{"formula": "amorphous In-Ga-Zn-O (In:Ga:Zn = 4:1:1)", "case": "Zn atom (bonded to 4 O; 3.85 Å from the defect) at an O vacancy (charge 0; the missing O was bonded to 3 In and 1 Zn; nearest metals In at 1.9 Å, In at 2.2 Å, Zn at 2.5 Å, In at 2.6 Å and Ga at 3.2 Å)", "xc": "HSE06 on r2SCAN geometries", "remark": "such values missed their lab check; a learned potential made the glass", "⁶⁷Zn quadrupole coupling C_Q (eQV_zz/h) [MHz]": -32.4}
{"formula": "amorphous In-Zn oxide (In:Zn = 2:1)", "case": "Zn atom (bonded to 5 O at 1.95 to 2.39 Å), defect-free, quenched sample 5", "xc": "r2SCAN", "remark": "such values missed their lab check; a learned potential made the glass", "⁶⁷Zn quadrupole coupling C_Q (eQV_zz/h) [MHz]": -35.0, "EFG tensor asymmetry": 0.14}
{"formula": "amorphous In-Ga-Zn-O (In:Ga:Zn = 1:3:2)", "case": "Zn atom (bonded to 4 O; 2.28 Å from the defect) at an O vacancy (charge 0; the missing O was bonded to 2 In and 2 Zn; nearest metals Zn at 1.4 Å, In at 1.8 Å, Zn at 2.3 Å, In at 3.1 Å and Zn at 3.2 Å)", "xc": "LAK on r2SCAN geometries", "remark": "such values missed their lab check; a learned potential made the glass", "⁶⁷Zn quadrupole coupling C_Q (eQV_zz/h) [MHz]": -29.0}
{"formula": "amorphous In-Zn mixed oxide with a molar In-to-Zn ratio of 1:1", "case": "Zn atom (bonded to 5 O and 1 H; to 4 O without the defect; 1.99 Å from the defect) at interstitial H (charge -1; as H on metal; nearest metals In at 1.9 Å, Zn at 2.0 Å, In at 2.2 Å, In at 3.0 Å and In at 3.4 Å)", "xc": "LAK on r2SCAN geometries", "remark": "such values missed their lab check; a learned potential made the glass; usually not the lowest form at this charge; includes a lasting rearrangement of the glass", "⁶⁷Zn quadrupole coupling C_Q (eQV_zz/h) [MHz]": -19.9}
{"formula": "amorphous In-Ga-Zn-O (In:Ga:Zn = 1:4:1)", "case": "Zn atom (bonded to 5 O; 3.19 Å from the defect) at an O vacancy holding one H (charge +1; as H on metal; the missing O was bonded to 1 In, 2 Ga and 1 Zn; nearest metals Ga at 1.8 Å, In at 2.3 Å, Ga at 2.8 Å, Zn at 2.9 Å and Zn at 3.2 Å)", "xc": "LAK on r2SCAN geometries", "remark": "such values missed their lab check; a learned potential made the glass", "⁶⁷Zn quadrupole coupling C_Q (eQV_zz/h) [MHz]": -16.9}
{"formula": "amorphous In-Ga-Zn oxide (In:Ga:Zn = 2:1:3)", "case": "Zn atom (bonded to 4 O; 3.43 Å from the defect) at an O vacancy (charge +2; the missing O was bonded to 1 In, 1 Ga and 2 Zn; nearest metals Zn at 2.2 Å, Ga at 2.3 Å, Zn at 2.4 Å, In at 2.6 Å and Zn at 3.4 Å)", "xc": "HSE06 on r2SCAN geometries", "remark": "such values missed their lab check; a learned potential made the glass; the sign means little, as η is near 1", "⁶⁷Zn quadrupole coupling C_Q (eQV_zz/h) [MHz]": 18.7}
{"formula": "amorphous In-Ga-Zn-O (In:Ga:Zn = 1:1:2)", "case": "Zn atom (bonded to 4 O; 3.72 Å from the defect) at interstitial H (charge +1; as a hydroxyl; nearest metals Ga at 2.4 Å, Zn at 2.5 Å, Ga at 2.7 Å, Zn at 2.8 Å and In at 2.9 Å)", "xc": "LAK on r2SCAN geometries", "remark": "such values missed their lab check; a learned potential made the glass", "⁶⁷Zn quadrupole coupling C_Q (eQV_zz/h) [MHz]": 22.6}
{"formula": "amorphous In-Ga-Zn-O (In:Ga:Zn = 1:2:1)", "case": "Zn atom (bonded to 4 O; 3.91 Å from the defect) at an O vacancy holding one H (charge +1; as H on metal; the missing O was bonded to 2 In and 1 Ga; nearest metals Ga at 1.9 Å, In at 2.3 Å, In at 2.3 Å, Zn at 3.0 Å and In at 3.7 Å)", "xc": "r2SCAN", "remark": "such values missed their lab check; a learned potential made the glass", "⁶⁷Zn quadrupole coupling C_Q (eQV_zz/h) [MHz]": -14.3, "EFG tensor asymmetry": 0.83}
{"formula": "amorphous In-Ga-Zn oxide (In:Ga:Zn = 5:1:3)", "case": "Zn atom (bonded to 5 O; 3.77 Å from the defect) at an O vacancy with one H 3.7 Å away (charge +1; as H on metal; the missing O was bonded to 3 In and 1 Zn; the metals nearest to the vacant site are Zn at 1.6 Å, In at 2.1 Å, In at 2.6 Å, Zn at 3.0 Å and In at 3.0 Å)", "xc": "r2SCAN", "remark": "such values missed their lab check; a learned potential made the glass", "⁶⁷Zn quadrupole coupling C_Q (eQV_zz/h) [MHz]": 16.8, "EFG tensor asymmetry": 0.77}
{"formula": "amorphous In-Zn oxide (In:Zn = 1:5)", "case": "Zn atom (bonded to 3 O and 1 H; to 3 O without the defect; 1.64 Å from the defect) at interstitial H (charge -1; as H on metal; nearest metals Zn at 1.6 Å, Zn at 1.6 Å, Zn at 2.6 Å, Zn at 2.7 Å and Zn at 2.9 Å)", "xc": "LAK on r2SCAN geometries", "remark": "such values missed their lab check; a learned potential made the glass; the structure isn't a minimum in HSE06; usually not the lowest form at this charge; includes a lasting rearrangement of the glass; the sign means little, as η is near 1", "⁶⁷Zn quadrupole coupling C_Q (eQV_zz/h) [MHz]": -11.8}
{"formula": "amorphous In-Zn mixed oxide with a molar In-to-Zn ratio of 1:3", "case": "Zn atom (bonded to 4 O; 3.50 Å from the defect) at an O vacancy (charge +2; the missing O was bonded to 1 In and 2 Zn; nearest metals Zn at 2.2 Å, In at 2.2 Å, Zn at 2.2 Å, Zn at 2.5 Å and Zn at 2.8 Å)", "xc": "HSE06 on r2SCAN geometries", "remark": "such values missed their lab check; a learned potential made the glass", "⁶⁷Zn quadrupole coupling C_Q (eQV_zz/h) [MHz]": 21.5}
{"formula": "amorphous Ga-Zn mixed oxide with a molar Ga-to-Zn ratio of 1:1", "case": "Zn atom (bonded to 4 O; 3.95 Å from the defect) at an O vacancy holding two H (charge +2; as one H on metal and a hydroxyl; the missing O was bonded to 2 Ga and 1 Zn; nearest metals Zn at 1.7 Å, Ga at 1.8 Å, Ga at 3.0 Å, Ga at 3.1 Å and Ga at 3.6 Å)", "xc": "LAK on r2SCAN geometries", "remark": "such values missed their lab check; a learned potential made the glass; includes a lasting rearrangement of the glass", "⁶⁷Zn quadrupole coupling C_Q (eQV_zz/h) [MHz]": 22.2}
{"formula": "amorphous In-Zn oxide (In:Zn = 1:2)", "case": "Zn atom (bonded to 4 O; 2.34 Å from the defect) at an O vacancy (charge +2; the missing O was bonded to 1 In and 3 Zn; nearest metals Zn at 2.1 Å, Zn at 2.3 Å, In at 2.6 Å, Zn at 2.9 Å and Zn at 2.9 Å)", "xc": "HSE06 on r2SCAN geometries", "remark": "such values missed their lab check; a learned potential made the glass", "⁶⁷Zn quadrupole coupling C_Q (eQV_zz/h) [MHz]": 20.9}
{"formula": "amorphous Ga-Zn mixed oxide with a molar Ga-to-Zn ratio of 1:2", "case": "Zn atom (bonded to 4 O; 3.24 Å from the defect) at an O vacancy holding two H (charge 0; as two H on metals; the missing O was bonded to 1 Ga and 3 Zn; nearest metals Ga at 1.8 Å, Zn at 2.1 Å, Zn at 2.2 Å, Zn at 3.1 Å and Zn at 3.2 Å)", "xc": "LAK on r2SCAN geometries", "remark": "such values missed their lab check; a learned potential made the glass; includes a lasting rearrangement of the glass", "⁶⁷Zn quadrupole coupling C_Q (eQV_zz/h) [MHz]": 38.5}
{"formula": "amorphous In-Ga-Zn-O (In:Ga:Zn = 2:3:1)", "case": "Zn atom (bonded to 3 O; to 4 O without the defect; 1.77 Å from the defect) at an O vacancy (charge 0; the missing O was bonded to 1 In, 1 Ga and 2 Zn; nearest metals Ga at 1.3 Å, Zn at 1.8 Å, Zn at 1.9 Å, In at 2.4 Å and In at 3.3 Å)", "xc": "HSE06 on r2SCAN geometries", "remark": "such values missed their lab check; a learned potential made the glass", "⁶⁷Zn quadrupole coupling C_Q (eQV_zz/h) [MHz]": 12.2}
{"formula": "amorphous In-Ga-Zn-O (In:Ga:Zn = 5:1:6)", "case": "Zn atom (bonded to 4 O; 3.80 Å from the defect) at interstitial H (charge -1; as a hydroxyl; nearest metals Zn at 2.4 Å, In at 2.4 Å, Zn at 2.4 Å, In at 2.5 Å and Zn at 2.9 Å)", "xc": "HSE06 on r2SCAN geometries", "remark": "such values missed their lab check; a learned potential made the glass; the structure isn't a minimum in HSE06; it may ionize in a larger cell; metals trap two of the electrons, and in HSE06 such forms are almost never as stable as charge +1", "⁶⁷Zn quadrupole coupling C_Q (eQV_zz/h) [MHz]": -23.5}
{"formula": "amorphous In-Ga-Zn oxide (In:Ga:Zn = 1:3:6)", "case": "Zn atom (bonded to 3 O and 1 H; to 4 O without the defect; 1.97 Å from the defect) at an O vacancy holding one H (charge -1; as H on metal; the missing O was bonded to 1 Ga and 3 Zn; nearest metals Ga at 1.8 Å, Zn at 2.0 Å, Zn at 2.0 Å, Zn at 2.6 Å and In at 3.3 Å)", "xc": "LAK on r2SCAN geometries", "remark": "such values missed their lab check; a learned potential made the glass; it may ionize in a larger cell; metals trap two of the electrons, and in HSE06 such forms are almost never as stable as charge +1", "⁶⁷Zn quadrupole coupling C_Q (eQV_zz/h) [MHz]": 47.8}
{"formula": "amorphous Ga-Zn oxide (Ga:Zn = 1:5)", "case": "Zn atom (neighbours O at 1.97, 1.99 and 2.03 Å; H at 1.56 Å; nearest metal Zn at 2.90 Å; 1.56 Å from the defect) at interstitial H (charge -1; as H on metal; nearest metals Zn at 1.6 Å, Ga at 2.6 Å, Zn at 2.7 Å, Zn at 3.0 Å and Ga at 3.0 Å)", "xc": "LAK on r2SCAN geometries", "remark": "such values missed their lab check; a learned potential made the glass; usually not the lowest form at this charge; includes a lasting rearrangement of the glass", "⁶⁷Zn quadrupole coupling C_Q (eQV_zz/h) [MHz]": 28.2, "EFG tensor asymmetry": 0.84}
{"formula": "amorphous In-Ga-Zn oxide (In:Ga:Zn = 3:1:1)", "case": "Zn atom (bonded to 4 O at 1.84 to 2.17 Å), defect-free, quenched sample 5", "xc": "r2SCAN", "remark": "such values missed their lab check; a learned potential made the glass", "⁶⁷Zn quadrupole coupling C_Q (eQV_zz/h) [MHz]": -32.1, "EFG tensor asymmetry": 0.32}
{"formula": "amorphous In-Ga-Zn oxide (In:Ga:Zn = 3:2:1)", "case": "Zn atom (bonded to 4 O; to 5 O without the defect; 1.94 Å from the defect) at an O vacancy (charge 0; the missing O was bonded to 3 In and 1 Zn; nearest metals In at 1.9 Å, Zn at 1.9 Å, In at 2.1 Å, In at 3.2 Å and Zn at 3.5 Å)", "xc": "LAK on r2SCAN geometries", "remark": "such values missed their lab check; a learned potential made the glass; it may ionize in a larger cell", "⁶⁷Zn quadrupole coupling C_Q (eQV_zz/h) [MHz]": 20.9}
{"formula": "amorphous Ga-Zn mixed oxide with a molar Ga-to-Zn ratio of 5:1", "case": "Zn atom (bonded to 4 O; 2.97 Å from the defect) at interstitial H (charge -1; as a hydroxyl; nearest metals Zn at 2.2 Å, Ga at 2.6 Å, Ga at 2.7 Å, Ga at 2.8 Å and Ga at 2.9 Å)", "xc": "HSE06 on r2SCAN geometries", "remark": "such values missed their lab check; a learned potential made the glass; metals trap two of the electrons; includes a lasting rearrangement of the glass", "⁶⁷Zn quadrupole coupling C_Q (eQV_zz/h) [MHz]": 16.1}
{"formula": "amorphous In-Ga-Zn-O (In:Ga:Zn = 1:1:4)", "case": "Zn atom (bonded to 4 O; 3.35 Å from the defect) at an O vacancy with one H 2.1 Å away (charge -1; as H on metal; the missing O was bonded to 1 Ga and 2 Zn; the metals nearest to the vacant site are Ga at 1.5 Å, Zn at 1.6 Å, Zn at 1.9 Å, Ga at 3.3 Å and Zn at 3.4 Å)", "xc": "LAK on r2SCAN geometries", "remark": "such values missed their lab check; a learned potential made the glass; it may ionize in a larger cell; metals trap two of the electrons, and in HSE06 such forms are almost never as stable as charge +1", "⁶⁷Zn quadrupole coupling C_Q (eQV_zz/h) [MHz]": -16.1}